## MnAgO2 [C2/m]
r2SCAN+U results
mass per unit volume: 6.42 g/cc
formation energy ΔEcp relative to the most competing phases: -13 meV per atom

## Ti3Be4O8 [C2/m]
PBE results
mass per unit volume: 3.78 g/cc
formation energy ΔEcp relative to the most competing phases: 91 meV per atom
energy of cohesion: 6.38 eV atom⁻¹
DOS at the Fermi level: 0.21 per eV per atom

## MnO [P63/mmc]
PBE+U results
mass per unit volume: 5.12 g/cc
observed: MnO (Fm-3m): density = 5.4 g/cm³ (given as specific gravity)

## VRh2Ge [Fm-3m]
r2SCAN results
mass per unit volume: 9.81 g/cc
energy of cohesion: 5.30 eV atom⁻¹
DOS at the Fermi level: 0.378 per eV per atom

## Pb2Zr5YSe [Amm2], treated as non-magnetic
r2SCAN results
mass per unit volume: 8.29 g/cc
energy of cohesion: 5.09 eV atom⁻¹
DOS at the Fermi level: 0.326 per eV per atom

## MnCoF8 [P-1]
r2SCAN+U results
mass per unit volume: 3.70 g/cc

## ordered Hf1.5Ti0.5ReNi [P-4m2]
r2SCAN results
mass per unit volume: 13.82 g/cc
energy of cohesion: 6.42 eV atom⁻¹
DOS at the Fermi level: 0.73 per eV per atom

## Fe2GaGe2 [C2/m]
r2SCAN results
mass per unit volume: 7.29 g/cc
formation energy ΔEcp relative to the most competing phases: 177 meV per atom
energy of cohesion: 3.88 eV atom⁻¹
DOS at the Fermi level: 0.51 per eV per atom

## AlTc [P4/nmm]
r2SCAN results
mass per unit volume: 7.41 g/cc
energy of cohesion: 5.38 eV atom⁻¹
DOS at the Fermi level: 0.164 per eV per atom

## CsCoO3 [P63/mmc]
r2SCAN+U results
mass per unit volume: 4.77 g/cc
formation energy ΔEcp relative to the most competing phases: 176 meV per atom
DOS at the Fermi level: 0.21 per eV per atom

## W3Ti2C5 [P-6m2], treated as non-magnetic
r2SCAN results
mass per unit volume: 11.56 g/cc
energy of cohesion: 7.66 eV atom⁻¹
DOS at the Fermi level: 0.119 per eV per atom

## TcAgCl6 [C2/c]
r2SCAN+rVV10 results
mass per unit volume: 3.86 g/cc
formation energy ΔEcp relative to the most competing phases: -4 meV per atom
energy of cohesion: 3.08 eV atom⁻¹
DOS at the Fermi level: 0.27 per eV per atom

## Al2Na2As2O7 [P-3m1]
r2SCAN+rVV10 results
mass per unit volume: 3.15 g/cc
formation energy ΔEcp relative to the most competing phases: 27 meV per atom
energy of cohesion: 5.04 eV atom⁻¹

## Ga8Cu9Sr2 [R-3m]
r2SCAN results
mass per unit volume: 7.41 g/cc
formation energy ΔEcp relative to the most competing phases: 58 meV per atom
energy of cohesion: 3.45 eV atom⁻¹
DOS at the Fermi level: 0.38 per eV per atom

## MnVO5P [C2/c]
r2SCAN+U results
mass per unit volume: 3.95 g/cc

## V4MgO5 [R3m]
r2SCAN+U results
mass per unit volume: 5.15 g/cc
formation energy ΔEcp relative to the most competing phases: 52 meV per atom